Simulation summary

MACE-MPA-0 (machine-learned potential) predicts that InGaBN3 (P63/m, no. 176) (remark: doubtful: it includes the strain energy of another functional's geometry) has an energy relative to the composition-weighted average of InB2N3 and InGa2N3 in their P63/mcm forms of 17.49 meV/atom.